Simulation summary

the reaction AlCpI* → AlI* + (Cp)* on Al/Ir-terminated IrAl(110) | RPBE//rev-vdW-DF2 (remark: DFT didn't follow the whole path) | activation barrier from the adsorbed reactant: 0.84 eV
the reaction SiClI3* → SiI3* + Cl* on Si-terminated Mo3Si(110) | rev-vdW-DF2 (remark: this method missed its lab check; only an estimate, as no saddle converged; further bonds break past the saddle) | activation barrier from the adsorbed reactant: 0.57 eV | energy of the transition state relative to the gas-phase reactant: -1.87 eV